With rSCAN, we obtain for CoSi [Fm-3m] (remark: doubtful: it includes the strain energy of another functional's geometry) an E − E(P213) of 754.0 meV/atom. Calculations on FeSi [Fm-3m] with PBEsol (remark: not the ground state; doubtful: it includes the strain energy of another functional's geometry) yield an E − E(P213) of 818.6 meV/atom. Calculations on NiSi [P63/mmc] (input structure: wurtzite (B4)) with r2SCAN (remark: doubtful: it includes the strain energy of another functional's geometry) yield an E − E(P213) of 392.5 meV/atom. Calculations on high quartz (SiO2) with PBE yield an E − E(P213) of 7.51 meV/atom. With PET-OMat-S (machine-learned potential), we obtain for RuSi [Fm-3m] an E − E(P213) of 655.8 meV/atom.